Crystal	Case	Theory	Remark	Result
α-quartz SiO2(0001) with 9.7 geminal silanols per nm²	band of the bend of OH bonded to Si (mixed with the antisymmetric Si-O stretch of OH bonded to Si; 6 modes per cell) at the reacting site before the step O-H* + HfCl4 → O-HfCl3* + HCl, 1.4 nm² supercell	rev-vdW-DF2	not checked against measurements	I_IR per cell (E ⊥ surface) 36 km/mol
Si(100)-(2×1)-H phase with all dimers doubly occupied as H–Si–Si–H	band of the wag of H bonded to two B (mixed with the motion of the slab's own bonds; Si-B stretch of BH bonded to B and Si; the lower in wavenumber of 2 such; one mode per cell) at the reacting site after the step Si-H* + B2H6 → Si-B2H5* + H2, 1.2 nm² supercell	PBEsol	not checked against measurements; the product may have lower forms; rough, from few k-points	I_IR per cell (in-plane, x + y) 35 km/mol